Computed values

When HNMe2 adsorbed on a free monolayer of MoSe2 (coverage 0.66 per nm², intact) is calculated with r2SCAN+rVV10 (remark: not checked against measurements), the adsorption energy, negative when adsorption is favourable is -0.38 eV. We ran dielectric-dependent range-separated hybrid r2SCAN on Hf adatom defect on a suspended 1T-SnS2 monolayer (remark: the adatom has sunk in, nearly as a split interstitial; such values missed their lab check) and found that its transition level ε(2+/+) measured from the VBM is 1.90 eV, its transition level ε(2+/+) measured down from the CBM is 1.68 eV and its vacuum-referenced (+2/+1) charge transition level is -6.12 eV. We ran r2SCAN+rVV10 on an antiparallel bilayer of H-WTe2 on PtS2 with its upper layer shifted 5/6 of the cell's long diagonal from AbC CbC stacking (sites lettered from the bottom, anions in capitals, strained to a common lattice, AbC AcA is at 1/3) (remark: not checked against measurements) and found that its energy relative to AbC AcA stacking is 70.93 meV per unit cell, its d_int (distance between the layers' facing atomic planes) is 3.676 Å and its electrostatic potential difference (vacuum above minus vacuum below) is 187.2 mV. We ran HSE06 on oxygen vacancy (V_O) close to the interface between amorphous Y2O3 and amorphous SiO2 (1.7 Å into the amorphous Y2O3 from interface 1, at a site bonded to 4 Y) (remark: one site in one model; the glass itself may hold the carrier; not converged with the cell's size; a lower structure may be missing; this method missed its lab check; includes rebonding) and found that its configuration coordinate displacement ΔQ for the +2/0 transition is 23.3 amu^½ Å. We ran r2SCAN on an O atom (bonded to 3 In; 3.96 Å from the defect) at interstitial H (charge -1; as H on metal; nearest metals In at 1.9 Å, In at 2.0 Å, In at 2.9 Å, In at 3.3 Å and In at 3.4 Å) in amorphous form of In2O3 (remark: not checked against measurements; a learned potential made the glass; the structure isn't a minimum in HSE06; usually not the lowest form at this charge; without the cell's charged background, about 0.2 eV higher per unit of positive charge; with the core hole its sign may differ) and found that its O 1s binding energy shift in the initial-state approximation, relative to the O mean in the pristine film is -0.34 eV and its initial-state ΔBE(O 1s) vs. the same atom without the defect is -0.13 eV. When a surface In atom (bonded to 3 As, and to Br of the adsorbate; 0.3 Å below the adsorbate-free surface's top heavy atom) beside reacted HBr (split into Br (on In) and H (on As)) on bare In0.5Ga0.5As(110) (coverage 0.69 per nm²) is calculated with HSE06 ΔSCF on r2SCAN+rVV10 geometries (remark: its lab check passed, but had no case like this; the alloy is an ordered stand-in; other products may be lower), the In 3d5/2 relative binding energy (substrate line set to zero) is -0.17 eV. When the band of the antisymmetric Zr-O stretch of O bonded to Hf and three Zr (mixed with the Zr-O stretch of O bonded to Hf and two Zr; one mode per cell) at the reacting site after the step HfCl3* → HfCl2* + Cl* (earlier: HfCl4 dissociates at its bond to Cl) on bare monoclinic ZrO2(-111) (1.3 nm² cell) is calculated with r2SCAN+rVV10 (remark: such values missed their lab check in r2SCAN+rVV10; the product may have lower forms; less sure, as it couples to atoms that were held), the ν̃_harm is 535 cm-1. When an ordered alloy with Si substituting for 1 of 16 W atoms in W [Im-3m] (neutral W15Si cell of symmetry Pm-3m) is calculated with r2SCAN, the average lattice constant a (per host unit cell) is 3.151 Å. We ran HSE06 on r2SCAN geometries on a Ga atom (bonded to 4 O; to 5 O without the defect; 3.59 Å from the defect) at an O vacancy (charge +2; the missing O was bonded to 2 In and 2 Ga; nearest metals Ga at 2.2 Å, Ga at 2.3 Å, In at 2.3 Å, In at 2.4 Å and Ga at 3.6 Å) in indium gallium oxide (amorphous, 3 In per 1 Ga) (remark: such values missed their lab check; a learned potential made the glass) and found that its C_Q(⁷¹Ga) is 23.5 MHz. When self-trapped holes (a peroxide at charge +2) in amorphous In-Ga oxide (In:Ga = 1:5) (on atoms within a few Å of an O site at the top of the valence band, originally bonded to Ga at 1.77 Å, Ga at 1.78 Å, Fermi level at the conduction band minimum, against the perfect film) is calculated with HSE06 (relaxed in HSE06) (remark: a learned potential made the glass; not checked against measurements, and a related check on crystals missed; one site in one model), the energy of formation for charge state +2 is 4.10 eV and the energy of formation for charge state +1 is 2.31 eV. When the reaction Si-OH + CH3OH → Si-OCH3 + H2O of one molecule with one Si-OH bond in a-SiO2 with OH:Si = 1:6 (Si36O75H6 cell) (at one 1.62 Å bond picked for a low product, with the attacked Si bonded to 4 O, and the leaving O to 1 H and 1 Si at an angle of 115° to the bond) is calculated with PBE0-D3(BJ) on r2SCAN+rVV10 geometries (remark: the glass is a bond-switching model), the calculated electronic gap of the cell at k = 0 before the gas molecule enters is 8.32 eV, the calculated cell bandgap at the Γ point with the molecule adjacent, prior to reaction is 7.54 eV, the calculated zone-centre energy gap of the cell at the reaction's saddle point is 7.09 eV and the calculated supercell band gap at Γ in the product state is 7.68 eV. When the gas-phase reaction IrI4 → IrI3 + I is calculated with CCSD(T)//PBE0-D3(BJ) (remark: not checked against measurements; a ground state's spin is unsure; the program warned about an electronic state), the bond dissociation enthalpy at 298 K is 158.4 kJ/mol. We ran RPBE on the clean distorted cubic TaN(100) surface with an adsorbed In_3 cluster (lowest form found, unreacted with the surface) (remark: the same calculation in r2SCAN+rVV10 missed its lab check; a soft, vacancy-free slab, unlike the real crystal) and found that its E_b/n relative to isolated adatoms (positive = attractive) is 0.22 eV, its single-atom removal energy, referenced to an isolated adatom on the surface is 0.26 eV and its E_b/n relative to isolated gas-phase atoms (positive = bound) is 1.86 eV. We ran r2SCAN+rVV10 on the band of the O-H stretch of OH bonded to Hf (the 2nd highest in wavenumber of 3 such; one mode per cell) at the reacting site after the step O-HfCl(OH)2* + H2O → O-Hf(OH)3* + HCl (earlier: HfCl4 binds at O-H and loses Cl as HCl, then H2O replaces the grafted group's Cl with OH, releasing HCl (twice)) on (101)-oriented alpha-cristobalite SiO2 with 4.9 Q3 Si-OH surface sites per nm² (1.6 nm² cell) (remark: the product may have lower forms) and found that its average length of the stretching bonds is 0.959 Å and its bond-parallel Cartesian force constant k_∥ between the two bonded atoms is 51.2 eV/Å². We ran rev-vdW-DF2 on N* on Ru(10-10) (the most weakly bound atom of an adsorbed layer of 4.3 N atoms/nm² (3 per cell), with the others left on the surface, most stable site) and found that its lowest of the three vibrational frequencies of N (host atoms fixed) is 393 cm-1, its middle of the three vibrational frequencies of N (host atoms fixed) is 455 cm-1 and its highest of the three vibrational frequencies of N (host atoms fixed) is 570 cm-1. We ran PBEsol on the band of the bend of NH bonded to two Si (mixed with the rock of CH3 bonded to N; antisymmetric Si-N stretch of NH bonded to two Si; one mode per cell) at the reacting site after the step N-H* + Hf(NMe2)4 → N-Hf(NMe2)3* + HNMe2 on amorphous Si3N4 surface terminated with 4.3 NH2 and 4.3 NH groups per nm² (1.2 nm² cell) (remark: such values missed their lab check in r2SCAN+rVV10; one small patch, and a learned potential made the glass; the product may have lower forms) and found that its ν̃_harm is 1048 cm-1.